{"compound": "(0001)-oriented BaPb3 surface", "space_group": "No. 166", "system": "14.3 Å thick", "method": "r²SCAN", "average distance from each atom to its closest neighbor [Å]": 3.370, "slab thickness between the outermost nuclei [Å]": 11.24, "closest atom–atom distance [Å]": 3.173}
{"compound": "LaPbSbO6", "space_group": "P312", "system": "(11-20) surface, 5.5 Å film", "method": "HSE06", "average distance from each atom to its closest neighbor [Å]": 1.988, "slab thickness between the outermost nuclei [Å]": 4.926, "closest atom–atom distance [Å]": 1.865}
{"compound": "(100)-oriented Li2AgAsS4 surface", "space_group": "No. 121", "system": "8.3 Å thick", "method": "HSE06", "average distance from each atom to its closest neighbor [Å]": 2.236, "slab thickness between the outermost nuclei [Å]": 8.390, "closest atom–atom distance [Å]": 2.123}
{"compound": "(10-10)-oriented Ni2Si surface", "space_group": "No. 189", "system": "16.6 Å thick", "method": "r²SCAN", "average distance from each atom to its closest neighbor [Å]": 2.314, "slab thickness between the outermost nuclei [Å]": 15.01, "closest atom–atom distance [Å]": 2.271}
{"compound": "Zn4Al", "system": "slab model of the (10-11) surface, around 10 Å thick, {733} surface in the parent cubic setting, substitutional Cd on the outermost Zn sites", "method": "PBEsol", "average distance from each atom to its closest neighbor [Å]": 2.635, "geometric thickness (center to center of the outermost atoms) [Å]": 10.33, "distance from a substituent to the closest unsubstituted atom of the slab [Å]": 2.794}
{"compound": "(010)-oriented BaPb4Se5 surface", "space_group": "No. 71", "system": "9.3 Å thick", "method": "HSE06", "average distance from each atom to its closest neighbor [Å]": 3.035, "slab thickness between the outermost nuclei [Å]": 6.348, "closest atom–atom distance [Å]": 2.947}
{"compound": "(101)-oriented V6Ga2C surface", "space_group": "No. 139", "system": "4.4 Å thick", "method": "r²SCAN", "average distance from each atom to its closest neighbor [Å]": 2.159, "slab thickness between the outermost nuclei [Å]": 3.039, "closest atom–atom distance [Å]": 1.909}
{"compound": "(100)-oriented Sc2Zn2Sn surface", "space_group": "No. 127", "system": "13.6 Å thick", "method": "r²SCAN", "average distance from each atom to its closest neighbor [Å]": 2.668, "slab thickness between the outermost nuclei [Å]": 12.38, "closest atom–atom distance [Å]": 2.411}
{"compound": "(100)-oriented YCo2Si2 surface", "space_group": "No. 139", "system": "5.7 Å thick", "method": "r²SCAN", "average distance from each atom to its closest neighbor [Å]": 2.361, "slab thickness between the outermost nuclei [Å]": 3.975, "closest atom–atom distance [Å]": 2.176}
{"compound": "(100)-oriented Mg2LaPd2 surface", "space_group": "No. 139", "system": "6.2 Å thick", "method": "r²SCAN", "average distance from each atom to its closest neighbor [Å]": 2.745, "slab thickness between the outermost nuclei [Å]": 4.372, "closest atom–atom distance [Å]": 2.610}
{"compound": "(010)-oriented MgHg2S3 surface", "space_group": "No. 44", "system": "6.1 Å thick", "method": "HSE06", "average distance from each atom to its closest neighbor [Å]": 2.453, "slab thickness between the outermost nuclei [Å]": 4.225, "closest atom–atom distance [Å]": 2.446}
{"compound": "Ir3Co", "system": "slab model of the (100) surface, thickness ~8 Å, Rh replacing the outermost Co atoms", "method": "PBEsol", "average distance from each atom to its closest neighbor [Å]": 2.589, "geometric thickness (center to center of the outermost atoms) [Å]": 5.655, "distance from a substituent to the closest unsubstituted atom of the slab [Å]": 2.630}
{"compound": "V2MoPd", "system": "slab model of the (110) surface, thickness ~11 Å, Ni replacing the outermost Pd atoms", "method": "PBEsol", "average distance from each atom to its closest neighbor [Å]": 2.485, "geometric thickness (center to center of the outermost atoms) [Å]": 8.519, "distance from a substituent to the closest unsubstituted atom of the slab [Å]": 2.376}
{"compound": "(100)-oriented TaB2 surface", "space_group": "No. 141", "system": "7.9 Å thick", "method": "r²SCAN", "average distance from each atom to its closest neighbor [Å]": 1.974, "slab thickness between the outermost nuclei [Å]": 6.449, "closest atom–atom distance [Å]": 1.756}
{"compound": "(0001)-oriented Au2Ag3 surface", "space_group": "No. 166", "system": "11.8 Å thick", "method": "r²SCAN", "average distance from each atom to its closest neighbor [Å]": 2.896, "slab thickness between the outermost nuclei [Å]": 9.440, "closest atom–atom distance [Å]": 2.887}
{"compound": "(100)-oriented Tl2MnSnTe4 surface", "space_group": "No. 121", "system": "12.6 Å thick", "method": "HSE06", "remark": "not the ground state", "average distance from each atom to its closest neighbor [Å]": 2.960, "slab thickness between the outermost nuclei [Å]": 11.61, "closest atom–atom distance [Å]": 2.740}
{"compound": "TiSe", "space_group": "Pnma", "system": "(110) surface, 7.5 Å film", "method": "r²SCAN", "average distance from each atom to its closest neighbor [Å]": 2.487, "slab thickness between the outermost nuclei [Å]": 7.926, "closest atom–atom distance [Å]": 2.429}
{"compound": "(100)-oriented V3PtN surface", "space_group": "No. 12", "system": "13.2 Å thick", "method": "r²SCAN", "average distance from each atom to its closest neighbor [Å]": 2.097, "slab thickness between the outermost nuclei [Å]": 11.12, "closest atom–atom distance [Å]": 1.922}
{"compound": "Ti8AlSb2", "space_group": "C2/m", "system": "(001) surface, 12.7 Å film", "method": "PBEsol", "average distance from each atom to its closest neighbor [Å]": 2.747, "slab thickness between the outermost nuclei [Å]": 11.47, "closest atom–atom distance [Å]": 2.672}
{"compound": "(110)-oriented BaSnNb2O8 surface", "space_group": "No. 12", "system": "10.0 Å thick", "method": "HSE06", "average distance from each atom to its closest neighbor [Å]": 1.913, "slab thickness between the outermost nuclei [Å]": 9.573, "closest atom–atom distance [Å]": 1.762}
{"compound": "(100)-oriented Ag5F4Br surface", "space_group": "No. 87", "system": "11.7 Å thick", "method": "HSE06", "average distance from each atom to its closest neighbor [Å]": 2.363, "slab thickness between the outermost nuclei [Å]": 10.48, "closest atom–atom distance [Å]": 2.196}
{"compound": "LaNiAu2", "space_group": "Cmcm", "system": "(110) surface, 11.5 Å film", "method": "r²SCAN", "average distance from each atom to its closest neighbor [Å]": 2.633, "slab thickness between the outermost nuclei [Å]": 10.30, "closest atom–atom distance [Å]": 2.530}
{"compound": "(100)-oriented TiVGe surface", "space_group": "No. 62", "system": "6.6 Å thick", "method": "r²SCAN", "average distance from each atom to its closest neighbor [Å]": 2.532, "slab thickness between the outermost nuclei [Å]": 5.322, "closest atom–atom distance [Å]": 2.457}
{"compound": "(110)-oriented Ta5VMo4 surface", "space_group": "No. 123", "system": "9.0 Å thick", "method": "r²SCAN", "average distance from each atom to its closest neighbor [Å]": 2.686, "slab thickness between the outermost nuclei [Å]": 6.808, "closest atom–atom distance [Å]": 2.589}
{"compound": "Ag3Te", "space_group": "I4/mmm", "system": "(100) surface, 10.7 Å film", "method": "r²SCAN", "average distance from each atom to its closest neighbor [Å]": 2.803, "slab thickness between the outermost nuclei [Å]": 9.458, "closest atom–atom distance [Å]": 2.700}
{"compound": "(11-20)-oriented PbCdSTe surface", "space_group": "No. 160", "system": "4.2 Å thick", "method": "r²SCAN", "average distance from each atom to its closest neighbor [Å]": 2.626, "slab thickness between the outermost nuclei [Å]": 2.789, "closest atom–atom distance [Å]": 2.514}
{"compound": "(100)-oriented InBi3Te4 surface", "space_group": "No. 139", "system": "9.6 Å thick", "method": "r²SCAN", "average distance from each atom to its closest neighbor [Å]": 3.140, "slab thickness between the outermost nuclei [Å]": 6.354, "closest atom–atom distance [Å]": 3.112}
{"compound": "(11-20)-oriented ordered AlP0.75As0.25 surface", "space_group": "No. 156", "system": "3.9 Å thick", "method": "HSE06", "average distance from each atom to its closest neighbor [Å]": 2.304, "slab thickness between the outermost nuclei [Å]": 2.540, "closest atom–atom distance [Å]": 2.289}
{"compound": "(11-20)-oriented Co5NiCu surface", "space_group": "No. 160", "system": "3.7 Å thick", "method": "r²SCAN", "average distance from each atom to its closest neighbor [Å]": 2.309, "slab thickness between the outermost nuclei [Å]": 2.421, "closest atom–atom distance [Å]": 2.202}
{"compound": "(100)-oriented Cu5Al2Si surface", "space_group": "No. 139", "system": "9.4 Å thick", "method": "r²SCAN", "average distance from each atom to its closest neighbor [Å]": 2.481, "slab thickness between the outermost nuclei [Å]": 7.880, "closest atom–atom distance [Å]": 2.418}
{"compound": "TbScGe", "system": "slab model of the (001) surface, thickness ~8 Å, Y replacing the outermost Tb atoms", "method": "PBEsol", "average distance from each atom to its closest neighbor [Å]": 2.940, "geometric thickness (center to center of the outermost atoms) [Å]": 5.277, "distance from a substituent to the closest unsubstituted atom of the slab [Å]": 3.027}
{"compound": "(11-20)-oriented Cu2Al3 surface", "space_group": "No. 164", "system": "8.2 Å thick", "method": "r²SCAN", "average distance from each atom to its closest neighbor [Å]": 2.471, "slab thickness between the outermost nuclei [Å]": 6.518, "closest atom–atom distance [Å]": 2.450}